Calculated properties

## HfZrO4 (Pc), Sb on Hf's site, net spin 1 μB at charge -4 and 0 μB at charge -5
DD-r2SCAN results
remark: one charge is never the lowest (negative U); the same atoms are lower as another defect; an unsure charge correction; such values missed their lab check
relaxation energy (charge -4, from the geometry of charge -5): 1.29 eV
Huang Rhys factor (charge -4, from the geometry of charge -5): 48
effective phonon energy (charge -4, along the -4/-5 configuration coordinate): 22 meV
relaxation energy (charge -5, from the geometry of charge -4): 1.17 eV
Huang Rhys factor (charge -5, from the geometry of charge -4): 40
effective phonon energy (charge -5, along the -4/-5 configuration coordinate): 24 meV